Relaxed structures from a DFT study of interstitial C near the interface of nitrided SiO2 on the polar faces of 4H-SiC

They can include metastable forms and reference structures, such as a clean host or a free molecule. Learned potentials proposed many of the starting structures, and made any amorphous part.

A periodic cell (C167H6N26O124Si244), relaxed in HSE06:
567
Lattice="10.6704 11.089 0 -11.524 11.089 0 -0.4669 -0.38 26.8402" pbc="T T T"
C -3.524 11.785 0.558
C 7.563 11.782 0.569
C 3.294 7.289 0.705
C 0.211 7.941 0.697
C -9.489 13.149 0.73
C 1.616 13.149 0.739
C 2.87 18.385 0.731
C -0.215 19.033 0.715
C -0.968 2.935 0.818
C -4.749 6.514 0.783
C -1.382 14.025 0.825
C -5.178 17.606 0.762
C 1.215 5.057 0.883
N -2.719 8.784 0.919
N 8.376 8.784 0.919
N -5.687 9.563 0.901
N 5.406 9.566 0.898
N -0.547 10.969 0.926
N 10.544 10.967 0.924
N -6.513 12.463 0.949
C 0.793 16.148 0.898
N -1.848 5.823 1.036
N -8.646 10.245 0.97
N 2.451 10.249 0.97
N 4.581 12.466 0.959
N -4.421 14.695 0.992
N 6.668 14.695 1.001
N -7.326 15.372 0.996
N 3.769 15.373 1.012
N -2.27 16.912 1.04
Si -6.063 7.852 1.319
Si 5.03 7.853 1.304
Si 1.994 8.548 1.349
Si -1.047 9.285 1.32
Si -3.988 10.005 1.28
Si 7.103 10.004 1.283
Si -1.787 12.221 1.334
Si 9.303 12.22 1.331
Si -1.477 20.374 1.324
Si 0.765 3.33 1.441
Si 2.947 5.516 1.441
Si -3.046 7.075 1.436
Si -6.956 10.756 1.388
Si 4.139 10.758 1.391
Si -9.946 11.411 1.378
Si 1.155 11.414 1.386
Si -4.835 12.989 1.365
Si 6.256 12.99 1.376
Si -7.76 13.677 1.383
Si 3.337 13.678 1.4
Si -5.677 15.866 1.45
Si -3.474 18.164 1.43
Si 1.568 19.638 1.367
Si -2.321 4.135 1.454
Si -0.16 6.248 1.487
Si 0.347 14.419 1.455
Si -2.741 15.223 1.455
Si 5.417 15.865 1.468
Si 2.522 16.607 1.46
Si -0.584 17.337 1.5
C -6.105 7.771 3.227
C 4.99 7.773 3.214
C 1.988 8.499 3.244
C -0.972 9.24 3.232
C -3.968 10.03 3.206
C 7.124 10.029 3.205
C -1.84 12.223 3.236
C 9.252 12.222 3.231
C -1.402 20.326 3.232
C 0.741 3.333 3.305
C -2.27 4.087 3.318
C 2.878 5.565 3.306
C -0.123 6.288 3.335
C -3.12 7.058 3.304
C -6.958 10.732 3.269
C 4.136 10.735 3.274
C -9.95 11.468 3.264
C 1.149 11.471 3.275
C -4.813 12.945 3.256
C 6.279 12.946 3.265
C -7.814 13.68 3.272
C 3.282 13.682 3.291
C 0.319 14.422 3.322
C -2.692 15.175 3.321
C -5.668 15.919 3.314
C 5.425 15.917 3.332
C 2.452 16.653 3.326
C -0.548 17.374 3.348
C -3.547 18.145 3.302
C 1.562 19.585 3.257
Si 0.294 1.605 3.895
Si 2.448 3.83 3.919
Si -0.555 4.561 3.934
Si -3.544 5.329 3.94
Si 4.579 6.063 3.912
Si 1.586 6.789 3.918
Si -1.41 7.54 3.922
Si -4.401 8.299 3.88
Si 6.694 8.297 3.874
Si -7.391 9.006 3.882
Si 3.704 9.006 3.876
Si 0.719 9.743 3.893
Si -2.261 10.49 3.866
Si 8.833 10.486 3.86
Si -5.251 11.23 3.89
Si 5.844 11.23 3.895
Si -8.242 11.959 3.901
Si 2.854 11.961 3.918
Si -0.13 12.695 3.912
Si -3.118 13.442 3.907
Si 7.975 13.442 3.905
Si -6.1 14.179 3.904
Si 4.993 14.178 3.925
Si 2.022 14.919 3.945
Si -0.979 15.648 3.949
Si -3.968 16.415 3.938
Si 4.15 17.152 3.933
Si 1.16 17.875 3.935
Si -1.837 18.625 3.928
Si 0.29 20.829 3.889
C 0.289 1.609 5.783
C 2.436 3.837 5.798
C -0.559 4.571 5.809
C -3.551 5.326 5.816
C 4.569 6.065 5.795
C 1.576 6.796 5.803
C -1.419 7.542 5.804
C -4.412 8.285 5.782
C 6.685 8.283 5.777
C -7.395 9.005 5.784
C 3.699 9.006 5.779
C 0.719 9.747 5.793
C -2.269 10.488 5.773
C 8.826 10.48 5.761
C -5.258 11.228 5.786
C 5.838 11.228 5.791
C -8.245 11.963 5.79
C 2.851 11.966 5.811
C -0.136 12.702 5.805
C -3.12 13.442 5.798
C 7.974 13.441 5.793
C -6.103 14.183 5.788
C 4.988 14.182 5.815
C 2.008 14.925 5.829
C -0.982 15.657 5.829
C -3.972 16.41 5.817
C 4.138 17.152 5.819
C 1.152 17.88 5.822
C -1.841 18.622 5.813
C 0.291 20.826 5.782
Si 0.725 3.337 6.408
Si -2.275 4.086 6.41
Si 2.863 5.567 6.41
Si -0.139 6.308 6.412
Si -3.129 7.053 6.425
Si -6.113 7.786 6.426
Si 4.982 7.786 6.415
Si 1.997 8.518 6.426
Si -0.99 9.263 6.42
Si -3.979 10.001 6.41
Si 7.117 10 6.407
Si -6.967 10.731 6.412
Si 4.13 10.73 6.419
Si -9.954 11.461 6.398
Si 1.146 11.471 6.429
Si -1.843 12.209 6.418
Si 9.252 12.199 6.395
Si 6.268 12.949 6.424
Si -4.829 12.95 6.413
Si -7.809 13.69 6.404
Si 3.28 13.689 6.444
Si 0.298 14.426 6.442
Si -2.696 15.17 6.428
Si -5.685 15.913 6.416
Si 5.413 15.914 6.434
Si 2.432 16.652 6.448
Si -0.558 17.389 6.438
Si -3.555 18.139 6.422
Si 1.572 19.605 6.429
Si -1.416 20.348 6.415
C 0.72 3.339 8.287
C -2.285 4.092 8.28
C -5.264 4.825 8.318
C 2.857 5.569 8.284
C -0.15 6.314 8.285
C -3.133 7.049 8.315
C -6.121 7.78 8.313
C 4.974 7.782 8.302
C -9.103 8.517 8.322
C 1.989 8.518 8.321
C -0.994 9.267 8.309
C -3.987 9.998 8.299
C 7.111 9.998 8.296
C -6.973 10.731 8.305
C 4.124 10.729 8.311
C -9.957 11.456 8.274
C 1.144 11.477 8.319
C -1.847 12.211 8.304
C 9.247 12.194 8.271
C -4.837 12.955 8.295
C 6.262 12.954 8.308
C -7.812 13.694 8.277
C 3.272 13.693 8.332
C 0.291 14.431 8.326
C -2.703 15.175 8.306
C -5.698 15.912 8.298
C 2.424 16.649 8.334
C -0.562 17.392 8.322
C -3.559 18.137 8.309
C -1.418 20.352 8.303
Si -0.132 -0.103 8.929
Si -1.021 2.839 8.859
Si -3.981 3.596 8.934
Si 4.116 4.329 8.926
Si 1.145 5.1 8.882
Si -1.845 5.809 8.93
Si 6.25 6.549 8.926
Si -4.841 6.552 8.947
Si 3.27 7.283 8.948
Si 0.275 8.026 8.948
Si -2.703 8.777 8.936
Si 8.397 8.778 8.927
Si -5.695 9.499 8.941
Si 5.405 9.497 8.94
Si -8.683 10.242 8.948
Si -0.561 10.987 8.945
Si -3.56 11.723 8.925
Si 7.544 11.72 8.928
Si -6.546 12.461 8.923
Si 4.554 12.455 8.94
Si -9.508 13.168 8.879
Si -1.424 13.941 8.929
Si -4.416 14.684 8.92
Si -2.271 16.902 8.936
Si -7.824 7.285 8.961
Si 2.415 10.241 8.957
Si 1.563 13.197 8.969
Si 3.706 15.419 8.963
Si 0.715 16.158 8.963
Si -0.145 19.119 8.95
C -1.032 2.836 10.704
C 1.139 5.111 10.741
C -9.505 13.153 10.738
C -0.13 -0.093 10.832
C -3.974 3.601 10.824
C 4.1 4.328 10.822
C -1.846 5.806 10.828
C 6.243 6.546 10.812
C -4.842 6.553 10.842
C -2.707 8.785 10.825
C 8.394 8.79 10.812
C -5.708 9.489 10.837
C 5.396 9.485 10.838
C -0.56 10.994 10.839
C -3.573 11.727 10.81
C 7.544 11.726 10.82
C -6.559 12.466 10.811
C 4.548 12.453 10.824
C -1.438 13.946 10.808
C -4.426 14.693 10.8
C -2.269 16.907 10.827
C -0.156 19.128 10.848
C -7.834 7.279 10.861
C 3.256 7.272 10.851
C 0.257 8.021 10.853
C -8.691 10.24 10.854
C 2.406 10.234 10.858
C 1.552 13.204 10.876
C 3.714 15.421 10.859
C 0.712 16.161 10.861
Si 0.71 3.336 11.131
Si -1.408 1.147 11.428
Si -2.247 4.067 11.426
Si -3.127 7.054 11.431
Si -4.007 10.004 11.44
Si 7.101 10.006 11.443
Si -6.977 10.742 11.441
Si -1.86 12.222 11.421
Si -4.857 12.971 11.416
Si 6.258 12.965 11.429
Si -7.851 13.692 11.442
Si -2.716 15.177 11.419
Si -5.718 15.911 11.426
Si -3.566 18.149 11.397
Si -5.24 4.827 11.478
Si 2.814 5.544 11.477
Si -0.142 6.28 11.482
Si -6.131 7.762 11.498
Si 4.961 7.753 11.48
Si -9.122 8.513 11.478
Si 1.963 8.497 11.475
Si -1.005 9.282 11.465
Si 4.123 10.727 11.452
Si -9.959 11.482 11.5
Si 1.141 11.473 11.515
Si 3.278 13.691 11.463
Si 0.245 14.442 11.479
Si 2.425 16.641 11.495
Si -0.56 17.404 11.487
Si -1.432 20.377 11.462
C 0.71 3.325 12.853
C -3.577 18.159 13.243
C -1.388 1.173 13.324
C -2.205 4.052 13.337
C -3.119 7.065 13.293
C -4.029 10.009 13.322
C 7.09 10.018 13.325
C -6.978 10.742 13.319
C 4.12 10.715 13.336
C -1.879 12.231 13.28
C -4.878 12.989 13.281
C 6.252 12.974 13.294
C -7.876 13.701 13.348
C 3.288 13.692 13.338
C -2.742 15.188 13.3
C -5.731 15.917 13.312
C -5.188 4.837 13.389
C 2.783 5.504 13.416
C -0.15 6.254 13.434
C -6.146 7.743 13.432
C 4.937 7.724 13.4
C -9.126 8.51 13.359
C 1.945 8.48 13.357
C -1.019 9.312 13.367
C 0.199 14.459 13.378
C 2.438 16.609 13.396
C -0.556 17.434 13.396
C -1.457 20.411 13.371
C -9.965 11.49 13.501
C 1.148 11.474 13.454
Si -4.028 16.442 13.818
Si 0.336 1.838 13.882
Si -2.7 2.362 13.905
Si 2.182 3.736 13.868
Si -0.391 4.381 13.882
Si -3.433 5.335 13.912
Si -1.441 7.584 13.943
Si 6.669 8.275 13.948
Si -7.419 9.035 13.923
Si 3.66 8.988 13.91
Si -2.348 10.541 13.919
Si 8.779 10.563 13.945
Si -5.295 11.269 13.924
Si 5.815 11.253 13.931
Si -3.163 13.465 13.883
Si 1.955 14.867 13.928
Si -1.9 18.687 13.907
Si 4.5 5.966 14.041
Si -4.414 8.273 13.965
Si 0.689 9.728 14.041
Si -8.221 11.983 13.988
Si 2.891 11.975 13.99
Si -0.197 12.714 13.989
Si -6.151 14.221 13.962
Si 5.009 14.216 13.98
Si -1.091 15.741 14.005
Si -6.524 5.978 14.067
Si 1.543 6.738 14.074
Si -10.43 9.713 14.066
Si 1.199 17.856 14.069
C 0.713 3.297 15.166
H -4.383 8.275 15.445
H 6.691 8.279 15.424
O -3.97 16.609 15.437
O -2.717 2.2 15.541
O -3.11 5.445 15.52
O 3.462 8.966 15.53
H -0.272 12.699 15.465
O -3.157 13.295 15.519
O -7.612 9.164 15.552
O -2.584 10.741 15.551
O 8.543 10.74 15.583
O -7.911 12.082 15.607
O 3.215 12.056 15.608
O -1.464 16.047 15.617
N -2.117 18.711 15.619
O 4.531 5.675 15.681
N -1.597 7.769 15.654
N -5.246 11.522 15.666
N 5.873 11.499 15.67
N -6.174 14.206 15.726
N 4.957 14.183 15.738
C 1.625 14.832 15.707
O 4.197 16.761 15.703
N 0.693 9.436 15.78
N 1.512 17.986 15.813
N 0.219 20.38 15.793
N 1.639 6.825 15.853
Si -2.595 17.126 16.142
Si -8.933 8.547 16.244
Si -3.621 11.863 16.157
Si 7.491 11.857 16.173
H 0.698 3.272 16.253
Si 2.097 8.483 16.258
Si 4.631 12.548 16.276
Si -6.494 12.572 16.27
Si -2.067 6.299 16.41
C 1.003 15.471 16.532
O -0.689 5.435 16.661
Si -0.639 8.77 16.684
Si -6.515 15.592 16.725
Si 4.65 15.57 16.738
Si -1.005 19.476 16.68
Si 0.631 6.271 17.168
Si 0.819 17.13 17.197
O -0.449 18.123 17.44
O -4.873 5.156 17.677
O 0.022 7.683 17.71
O -3.601 11.987 17.734
O 7.504 12.002 17.748
O -3.015 17.259 17.675
O -2.776 6.725 17.764
O -8.708 8.559 17.822
O 2.486 8.599 17.788
O -1.362 9.667 17.825
O -7.618 15.019 17.818
O -5.428 16.242 17.753
O -6.662 12.605 17.885
O 4.518 12.581 17.893
O 3.638 15.02 17.917
O -1.515 20.31 17.972
Si -4.128 6.306 18.518
Si -4.434 17.3 18.458
O 1.189 5.667 18.589
O 6.395 7.687 18.554
O -5.023 7.644 18.678
O -11.169 11.52 18.722
O 0.135 11.534 18.73
Si -7.56 13.677 18.738
Si 3.674 13.656 18.792
O 1.167 16.877 18.789
O -9.059 13.097 18.947
O 2.213 13.033 19.058
O 6.087 10.309 19.247
Si -0.976 10.445 19.186
Si 7.279 11.418 19.226
Si -3.797 11.498 19.247
Si -1.416 21.347 19.196
O -4.893 10.295 19.304
Si 2.608 8.813 19.36
Si -8.59 8.927 19.378
O -8.887 10.5 19.539
Si 5.735 8.752 19.597
O 8.63 10.658 19.604
Si 1.464 11.744 19.632
Si -9.812 11.827 19.563
O 4.146 8.51 19.73
Si -5.464 8.818 19.696
O 2.356 10.385 19.659
O -2.345 11.035 19.745
O -7.064 8.76 19.832
O -3.584 5.759 19.93
O -3.944 16.884 19.932
Si 0.748 6.37 20.025
O -0.891 6.208 20.139
O 1.555 7.801 20.082
O -4.094 12.823 20.114
O -1.214 17.236 20.135
Si 0.416 17.518 20.096
O 1.034 19.039 20.145
O 7.153 12.723 20.167
O -6.928 13.86 20.209
O 4.33 13.861 20.244
O -0.343 9.763 20.556
O -0.781 20.856 20.629
Si -2.581 16.568 20.749
Si -2.22 5.482 20.757
O -2.077 3.855 20.861
O -2.519 14.936 20.862
O -4.891 8.431 21.146
O 6.329 8.437 21.06
O -10.234 12.011 21.13
O 0.967 11.937 21.175
Si -3.066 2.658 21.347
Si -3.577 13.788 21.318
O 1.237 5.651 21.398
O 0.896 16.819 21.469
Si -6.373 13.701 21.716
Si 0.213 10.645 21.828
Si -10.872 10.687 21.848
Si 4.8 13.689 21.771
O -4.955 14.483 21.841
O 6.236 14.427 21.905
O -3.458 10.394 22.099
O 7.674 10.421 22.12
O -2.491 6.086 22.223
O 5.085 12.147 22.18
O -6.038 12.171 22.154
O -2.851 17.167 22.221
Si 6.682 9.189 22.426
O -2.345 1.813 22.53
Si -4.464 9.198 22.482
O -2.887 12.902 22.489
O 1.258 9.894 22.815
O -9.748 9.979 22.778
O -0.996 11.111 22.766
O -7.493 14.198 22.755
O 3.668 14.215 22.785
O -0.528 -0.016 22.853
Si 1.329 5.768 23.003
Si -2.551 11.396 22.975
Si 8.589 11.384 23.029
Si 0.951 16.881 23.067
O 5.385 9.776 23.186
O -5.726 9.831 23.259
O -3.72 8.148 23.41
O 7.416 8.14 23.363
O 1.888 4.365 23.534
Si -3.33 6.598 23.481
O 2.362 6.918 23.459
Si -6.192 11.346 23.537
Si 4.902 11.273 23.524
Si -3.722 17.681 23.462
O 1.982 18.029 23.514
O 1.493 15.457 23.564
O -4.668 5.71 23.695
O -5.065 16.8 23.678
O -0.058 6.085 23.761
O 3.336 11.253 23.829
O -0.447 17.19 23.8
O -7.747 11.343 23.884
Si 3.234 3.659 24.037
Si 2.839 14.743 24.059
Si 2.057 10.345 24.155
Si -9.007 10.395 24.161
O -2.916 11.072 24.538
O 8.193 11.057 24.579
O 4.612 7.312 24.675
O 4.254 4.678 24.769
Si 5.341 5.87 24.825
O -2.423 6.551 24.796
O -6.458 7.334 24.752
Si 3.017 7.518 24.798
Si -8.05 7.562 24.844
O 5.724 11.886 24.799
O -5.354 11.976 24.789
O 3.823 15.776 24.818
O -2.834 17.642 24.793
Si -5.758 5.873 24.864
O 2.582 9.047 24.939
O -8.474 9.097 24.938
Si -0.951 6.037 25.109
O -9.973 11.245 25.127
O 1.132 11.236 25.128
O -8.85 13.644 25.083
O 2.284 13.614 25.081
Si -1.365 17.136 25.128
O -0.032 2.172 25.234
O -0.427 13.274 25.238
O -2.81 2.324 25.364
O -3.198 13.426 25.359
O -1.135 4.461 25.486
Si -3.892 11.94 25.514
Si 7.185 11.916 25.529
O -1.541 15.559 25.5
Si 1.45 1.671 25.692
Si 1.047 12.75 25.696
Si -1.358 2.899 25.839
Si -1.754 13.995 25.848
O 2.57 6.707 26.139
O -0.281 7.127 26.147
O -4.943 5.87 26.25
O -5.387 16.979 26.224
O 2.133 17.839 26.166
O -0.707 18.227 26.166
H 0.785 4.682 26.634
H 0.366 15.772 26.65
